Within OFR2, a neutral palladium-on-lanthanum antisite (6-fold site) in Pd4LaB in P6/mmm, hexagonal (36-atom cell, chemical potentials of the pure elements) (remark: doubtful: it includes the strain energy of another functional's geometry) is found to have a formation energy E_f of 4.38 eV.

Within PBEsol, a neutral niobium-on-zirconium antisite in Nb2ZrN3 in R32, rhombohedral (48-atom cell, chemical potentials of the pure elements) is found to have a formation energy E_f of 1.08 eV.

Within PBEsol+D3(BJ), a neutral tellurium self-interstitial in Cd2MgSe2Te in P3m1, trigonal (24-atom cell, chemical potentials of the pure elements) (remark: doubtful: it includes the strain energy of another functional's geometry) is found to have a formation energy E_f of 1.38 eV.

A neutral Sb-on-Ir antisite in LaIrSbO in P4/nmm (32-atom cell, from the pure elements) was studied in r2SCAN, where its formation energy E_f equals 2.30 eV.

Within mBEEF, a neutral Sn-on-Pb antisite in PbSn2S3 in P-1 (36-atom cell, from the pure elements) (remark: doubtful: it includes the strain energy of another functional's geometry) is found to have a formation energy E_f of 0.15 eV.

A neutral aluminum-on-gallium antisite (site 1 of 2) in Al5Ga2As7 in R3m, rhombohedral (42-atom cell, chemical potentials of the pure elements) was studied in AM05 (remark: doubtful: it includes the strain energy of another functional's geometry), where its formation energy E_f equals -0.13 eV.

Within LDA, a neutral zinc-on-tellurium antisite (site 2 of 4) in Zn5HgTe6 in R3, rhombohedral (24-atom cell, chemical potentials of the pure elements) (remark: doubtful: it includes the strain energy of another functional's geometry) is found to have a formation energy E_f of 3.74 eV.

Within PBEsol, a neutral rhodium-on-gallium antisite in GaZnPdRh in P4mm, tetragonal (32-atom cell, chemical potentials of the pure elements) is found to have a formation energy E_f of 1.60 eV.